Computed values

Formula	Symmetry	Case	Method	Remark	Result	experiment
ordered CuIn0.5Al0.5O2	P-3m1	(10-10) surface, 13.3 Å film	DFT-LDA	-	EA 4.96 eV	-
MnP-type RhGe	-	(100) surface, 11.3 Å film	DFT (PBE)	-	WF 4.54 eV	-
Mo4Ag	Fmmm	(010) surface, 6.6 Å film	EAM (force field)	-	E_surf 1.82 J m-2	-
In2SeS	R3m	As substituting for S (site 1 of 2), 1 in 8	r²SCAN+rVV10	doubtful: it includes the strain energy of another functional's geometry	substitution energy E_sub 1.90 eV	-
TiO2	P6222	(10-11) surface, 7.8 Å film	r2SCAN meta-GGA	-	E_surf 0.31 J m-2	TiO2 (rutile, P42/mnm): mean surface energy = 2.2 J/m² (calorimetry)
ordered Ga0.5Al0.5As	R3m	(11-20) surface, 10.0 Å film	r2SCAN meta-GGA	-	calculated VBM–CBM gap 1.09 eV	-
MnNiAl2	P4/mmm	-	r2SCAN meta-GGA	doubtful	V/N 12.7 Å^3/atom	-
GaSe	C2/m	two-dimensional (2D) nanosheet, 3 layers	rev-vdW-DF2	-	average electron effective mass 0.33 m_0	-
K2MgH2F2	I4/mmm	(001) surface, 19.9 Å film	DFT (PBE)	-	EA 0.77 eV	-
MoSeTe	P-3m1	two-dimensional (2D) nanosheet, 1 layer	RPBE	doubtful	EA 4.00 eV	-
Ni	-	-	DFT (PBEsol)	-	cell length a 3.461 Å; calculated density 9.403 g/cm^3; avg. NN distance r_NN 2.447 Å; average bond length from Ni to its 12 closest atoms 2.447 Å	a = 3.52 Å, density = 8.9 g/cm³ (fibre)
GeBi2Te4	R-3m	sheet, 2 layers	DFT-LDA	-	EA 4.45 eV	-
HfSn2S5Se	P3m1	-	optB86b-vdW	-	calculated widest band gap in the vicinity of the Fermi level 0.730 eV; calculated HOMO-LUMO gap 0.730 eV	-
naquite (FeSi)	-	(001) surface, 6.6 Å film	DFT (PBEsol)	doubtful	E_surf 2.58 J m-2	-
W4Mo	R-3m	(0001) surface, 13.7 Å film	DFT (PBEsol)	-	WF 4.30 eV	-
Zn3Tl3Al2GaO12	Cm	-	RPBE+U	-	average electron effective mass 0.20 m_0	-